DFT results

WO(P2O7) (C2/m, monoclinic), Mo substituting for W (Mo_W) / r2SCAN+rVV10 with HSE06 band edges (remark: Its formation energy is below zero at every Fermi level, so either the crystal takes up this defect in bulk, or a competing phase that would limit it isn't listed) / unpaired electrons (charge 0) 0.00 / unpaired electrons (charge -1) 1
Ba2LaSbO6 (R-3, rhombohedral), Sb-on-La antisite (Sb_La), in the growth that favours it most / r2SCAN with HSE06 band edges / formation energy with Fermi level at valence band top (charge +2) -5.17 eV / formation energy with Fermi level at valence band top (charge +1) -1.78 eV / formation energy with Fermi level at valence band top (charge 0) 0.69 eV / formation energy with Fermi level at valence band top (charge -1) 5.53 eV / formation energy with Fermi level at valence band top (charge -2) 9.41 eV / formation energy with Fermi level at valence band top (charge -3) 14.35 eV
MnFe5 (100) surface (Amm2, orthorhombic), MnFe2-terminated, with 3 Fe beneath and, on the other side, terminated by 3 Fe, with MnFe2 beneath / DFT-r2SCAN / mean surface energy 2.09 J/m² / mean tensile surface stress averaged over directions 0.7 N/m
Mn3(AsO4)2 (011) surface (P2_1/c, monoclinic), terminated by half a layer of O, with Mn, half a layer of O and As beneath / r2SCAN+U / tensile surface stress averaged over directions 0.3 N/m